Crystal  Case  Method  Remark  Result
InSb (F-43m) with Be on 6.25% of the In sites (9.0×10²⁰ cm⁻³)  periodic array of neutral dopants, at the undoped r2SCAN+rVV10 lattice, no spin-orbit coupling  DFT (r2SCAN)  not checked against measurements  v_doped/v_undoped (band velocity at the Fermi surface, supercell folding corrected) 0.97; band-unfolding weight on the Fermi surface 97 %; Be band character at EF 0.8 %; band weight on replaced host atom (undoped, at FS) 1.4 %
GaP (F-43m) with In replacing 3.12% of the Ga atoms (7.7×10²⁰ cm⁻³)  periodic array of neutral dopants, at the undoped r2SCAN lattice, no spin-orbit coupling  DFT (r2SCAN)  not checked against measurements  doped-to-undoped conduction band velocity ratio at the filling level for one electron per dopant, corrected for supercell band folding 0.98; Bloch spectral weight of the unfolded CB where EF would lie if each dopant donated one electron 97 %; contribution of indium orbitals to the conduction band at the hypothetical Fermi surface for one electron per dopant 1.6 %; projected weight of the undoped conduction band on the atom to be replaced, at the level one electron per dopant would reach 1.9 %
substitutionally Cl-doped w-CdSe (P6₃mc), Cl_Se at 2.78% site fraction of the Se sublattice, 4.9×10²⁰ cm⁻³  periodic array of neutral dopants, at the undoped r2SCAN+rVV10 lattice, no spin-orbit coupling  DFT (r2SCAN)  not checked against measurements  v_doped/v_undoped (band velocity at the Fermi surface, supercell folding corrected) 0.98; band-unfolding weight on the Fermi surface 96 %; Cl band character at EF 1.6 %; band weight on replaced host atom (undoped, at FS) 1.5 %
SiC (polytype 3C, space group F-43m, dopant Se, Si-site dopant occupancy 3.12%, concentration 1.5×10²¹ cm⁻³)  periodic array of neutral dopants, at the undoped r2SCAN lattice, site symmetry -43m, no spin-orbit coupling  TASK on r²SCAN geometries  not checked against measurements; another form is close in energy, and other methods may prefer it; the mass is rough, as the band is strongly mixed  v_doped/v_undoped (band velocity at the Fermi surface, supercell folding corrected) 0.74
SiGe (F-43m) with S replacing 1.56% of the Si atoms (3.7×10²⁰ cm⁻³)  ordered alloy, periodic array of neutral dopants, at the undoped r2SCAN lattice, site symmetry -43m, no spin-orbit coupling  TASK on r²SCAN geometries  not checked against measurements; another form is close in energy, and other methods may prefer it; its carriers are neither clearly free nor bound  doped-to-undoped conduction band velocity ratio at the filling level for one electron per dopant, corrected for supercell band folding 0.94; Bloch spectral weight of the unfolded CB where EF would lie if each dopant donated one electron 71 %; contribution of sulfur orbitals to the conduction band at the hypothetical Fermi surface for one electron per dopant 4.8 %; projected weight of the undoped conduction band on the atom to be replaced, at the level one electron per dopant would reach 0.7 %
heavily mercury-doped InP (F-43m, 1.2×10²¹ dopant atoms/cm³ on 6.25% of the indium sites)  periodic array of neutral dopants, at the undoped r2SCAN+rVV10 lattice, no spin-orbit coupling  HSE06 on r²SCAN geometries  not checked against measurements  v_doped/v_undoped (band velocity at the Fermi surface, supercell folding corrected) 1.02; band-unfolding weight on the Fermi surface 78 %; Hg band character at EF 6.8 %; band weight on replaced host atom (undoped, at FS) 1.6 %
In2O3 (Ia-3) with Hf on 1.56% of the In sites (4.8×10²⁰ cm⁻³)  periodic array of neutral dopants, site beside 6 O, at the undoped r2SCAN lattice, site symmetry 2, no spin-orbit coupling  LAK on r²SCAN geometries  not checked against measurements; another form is close in energy, and other methods may prefer it  v_doped/v_undoped (band velocity at the Fermi surface, supercell folding corrected) 0.99; band-unfolding weight on the Fermi surface 99 %; Hf band character at EF 0.4 %; band weight on replaced host atom (undoped, at FS) 0.9 %
2H-WSe2:Cl (P63/mmc, [Cl] = 3.2×10²⁰ cm⁻³, 1% of Se sites)  bulk layered crystal, periodic array of neutral dopants, at the undoped r2SCAN+rVV10 lattice, no spin-orbit coupling  LAK on r²SCAN+rVV10 geometries  not checked against measurements  v_doped/v_undoped (band velocity at the Fermi surface, supercell folding corrected) 0.84; band-unfolding weight on the Fermi surface 75 %; Cl band character at EF 2.4 %; band weight on replaced host atom (undoped, at FS) 0.4 %